{"compound": "clean p(2×2) Ge(100) with tilted (buckled) surface dimers and adsorbed Si2H6", "system": "intact molecule, surface coverage 0.78 nm^-2", "method": "r2SCAN+rVV10", "remark": "at best metastable, as a reacted form is lower in r2SCAN+rVV10", "d_min(H_ads-Ge_surf) [Å]": 1.96, "largest change in Si-H bond length on adsorption [Å]": 0.054, "largest change in silicon-silicon bond length on adsorption [Å]": 0.005}